Calculated properties

When Ta-site Al in Aurivillius-phase SrBi<sub>2</sub>Ta<sub>2</sub>O<sub>9</sub> in Cmc2<sub>1</sub> is calculated with r2SCAN (remark: this charge state isn't settled), the shortest Al–O separation, defect charge +4 is 1.80 Å, the distance of the Al atom from the lattice site, charge +4 is 0.40 Å, the shortest Al–O separation, defect charge +2 is 1.83 Å, the distance of the Al atom from the lattice site, charge +2 is 0.41 Å, the shortest Al–O separation, defect charge +1 is 1.89 Å and the distance of the Al atom from the lattice site, charge +1 is 0.29 Å.